{"formula": "orthorhombic V3B4(001)/tetragonal FePt(001) interface", "xc": "r2SCAN+rVV10", "shortest distance across [Å]": 2.30}
{"formula": "CsCl-type NdCd(110)/tetragonal PbTiO3(100) interface", "xc": "r2SCAN+rVV10", "shortest distance across [Å]": 2.37, "interface dipole [eV]": -0.04}
{"formula": "cubic Cu3Au(111)/hexagonal WSe2(0001) interface", "xc": "r2SCAN+rVV10", "shortest distance across [Å]": 2.64, "interface dipole [eV]": 0.95}
{"formula": "tetragonal CuAl2(110)/hexagonal LaSeF(0001) interface", "xc": "r2SCAN+rVV10", "shortest distance across [Å]": 2.46, "interface dipole [eV]": -0.03}